DFT results

With r2SCAN, we obtain for cleavage along a (111) plane doped with Ge at Al sites in aluminum (Al) [Fm$\bar{3}$m, cubic] (Ge areal density 3.63 nm⁻², i.e. 1 per 4 in-plane primitive cells, uncharged cell, interlayer spacing 2.30 Å at the cut) a rigid decohesion energy at an opening of 0.25 Å of 0.139 J/m2, a rigid decohesion energy at an opening of 0.45 Å of 0.360 J/m2, a rigid decohesion energy at an opening of 0.65 Å of 0.587 J/m2, a rigid decohesion energy at an opening of 0.9 Å of 0.832 J/m2, a rigid decohesion energy at an opening of 1.4 Å of 1.178 J/m2 and a rigid decohesion energy at an opening of 2.2 Å of 1.457 J/m2.
Calculations on (0001) cleavage through a layer of interstitial H in silicon carbide (SiC) [P6$_3$mc, hexagonal] (4H crystal, H sheet density 24.4 × 10¹⁴ cm⁻² (2 per primitive planar cell), no net cell charge, split between atomic layers 1.89 Å apart, exposing Si on one face and C on the other) with r2SCAN (remark: may depend on the slab's thickness; the guests by themselves already part the crystal) yield an unrelaxed cleavage energy at full separation of 0.094 J/m2.
With r2SCAN, we obtain for cleavage on the (110) plane of CoSi2 [Fm-3m] (fluorite-type structure, cut between atomic planes 1.88 Å apart, with Co and Si outermost on both sides) a rigid decohesion energy at an opening of 0.15 Å of 0.152 J/m2, a rigid decohesion energy at an opening of 0.3 Å of 0.515 J/m2, a rigid decohesion energy at an opening of 0.45 Å of 0.969 J/m2, a rigid decohesion energy at an opening of 0.49 Å of 1.095 J/m2, a rigid decohesion energy at an opening of 0.6 Å of 1.436 J/m2 and a rigid decohesion energy at an opening of 0.8 Å of 2.003 J/m2.
Calculations on cleavage along a (10$\bar{1}$0) plane doped with Mg at Al sites in aluminum nitride (AlN) [P6$_3$mc, hexagonal] (wurtzite-type, 1 Mg per 4 planar primitive cells (1.62 at./nm²), electrically neutral cell, fracture through the 1.79 Å gap between atomic planes, Al and N in the outermost layer of each face) with r2SCAN yield an unrelaxed cleavage energy at full separation of 5.525 J/m2.